{"formula": "Sr2KO6I", "sg": "R-3", "case": "biaxially strained by +1.5% in the (11-20) plane", "xc": "r²SCAN+D3(BJ)", "long-wavelength index of refraction (isotropic average)": 1.752}
{"formula": "MgP2", "sg": "Pna21", "xc": "PBEsol", "long-wavelength index of refraction (isotropic average)": 2.801}
{"formula": "BiNaSeTe", "sg": "R3m", "xc": "PBEsol", "long-wavelength index of refraction (isotropic average)": 3.538}
{"formula": "CdMgTe2", "sg": "I-42d", "xc": "PBEsol", "long-wavelength index of refraction (isotropic average)": 2.624}
{"formula": "Zr2CN4", "sg": "P-3m1", "xc": "PBEsol", "long-wavelength index of refraction (isotropic average)": 2.655, "refractive index difference ne − no": 0.294}
{"formula": "SbB3O6", "sg": "C2", "xc": "PBEsol", "long-wavelength index of refraction (isotropic average)": 1.861}
{"formula": "Ba2SSe", "sg": "P4/mmm", "xc": "PBEsol", "long-wavelength index of refraction (isotropic average)": 2.290, "refractive index difference ne − no": -0.003}
{"formula": "SrSn2S3", "sg": "C2/m", "xc": "r2SCAN", "remark": "doubtful", "long-wavelength index of refraction (isotropic average)": 3.574}